Calculated properties

| compound | space group | case | functional | remark | result |
|---|---|---|---|---|---|
| wurtzite GaN | P63mc | Al on Ga's site next to F on N's site, charge +2, atom: N with 1 Al at 1.85 Å and 3 Ga at 1.96 to 1.98 Å, 1.8 Å from the defect | HSE06 ΔSCF on r²SCAN geometries | such values missed their lab check | change in nitrogen 1s binding energy from its perfect-crystal value 0.74 eV |
| w-AlN | - | C_Al, charge -1, atom: N with 1 C at 1.59 Å and 3 Al at 1.91 to 1.93 Å, 1.6 Å from the defect | r²SCAN ΔSCF | such values missed their lab check | change in nitrogen 1s binding energy from its perfect-crystal value 0.11 eV; initial-state N 1s binding-energy shift with respect to the pristine crystal 0.37 eV; final-state contribution to the N 1s core-level shift relative to the perfect crystal -0.26 eV |